Computed values

Al5GaP6 in C222, Al_P⁰ (next to 3 Al and 1 Ga), supercell of 24 atoms | DFT-PBE | mean outward shift of the defect site's first shell of neighbours: 0.151 Å | largest shift of a host atom: 0.192 Å
stishovite (SiO2) in P42/mnm, V_O⁰, supercell of 24 atoms | DFT-r2SCAN | mean outward shift of the defect site's first shell of neighbours: -0.046 Å | largest shift of a host atom: 0.079 Å
NiCdO2 in R-3m, V_Ni⁰, supercell of 32 atoms | DFT-PBE | mean outward shift of the defect site's first shell of neighbours: 0.151 Å | largest shift of a host atom: 0.180 Å
AlGaPSb in R3m, V_Al⁰, -2.25% biaxial epitaxial strain on (0001) (ordered-phase indexing), 28-atom simulation cell | DFT-PBEsol | mean outward shift of the defect site's first shell of neighbours: -0.388 Å | largest shift of a host atom: 0.473 Å
MnP in Pnma, neutral P-on-Mn antisite, 32-atom cell | DFT-PBEsol | mean outward shift of the defect site's first shell of neighbours: 0.131 Å | largest shift of a host atom: 0.263 Å
NbRuSr2O6 in I4/m, V_Sr⁰, supercell of 30 atoms | DFT-PBEsol | mean outward shift of the defect site's first shell of neighbours: 0.038 Å | largest shift of a host atom: 0.262 Å
Ti3HfO8 in P2, V_Ti⁰ (site 1 of 3), supercell of 24 atoms | DFT-PBEsol | mean outward shift of the defect site's first shell of neighbours: 0.194 Å | largest shift of a host atom: 0.390 Å
NbZrSrBaO6 in F-43m, V_Ba⁰, supercell of 40 atoms | DFT-PBEsol | mean outward shift of the defect site's first shell of neighbours: 0.074 Å | largest shift of a host atom: 0.075 Å
Ga2AsSb in Pmm2, Sb_As⁰ (site 2 of 2), supercell of 24 atoms | DFT-PBE | mean outward shift of the defect site's first shell of neighbours: 0.122 Å | largest shift of a host atom: 0.133 Å
Pt4YLaSi4 in Cmmm, Si_Pt⁰ (site 1 of 2), supercell of 30 atoms | DFT-PBEsol | mean outward shift of the defect site's first shell of neighbours: -0.044 Å | largest shift of a host atom: 0.062 Å
zinc-blende BP in F-43m, P_B⁰, supercell of 32 atoms | DFT-PBEsol | mean outward shift of the defect site's first shell of neighbours: 0.224 Å | largest shift of a host atom: 0.224 Å
GaAl2In3N6 in Cm, Al_In⁰ (site 1 of 2), supercell of 36 atoms | DFT-PBEsol | mean outward shift of the defect site's first shell of neighbours: -0.203 Å | largest shift of a host atom: 0.229 Å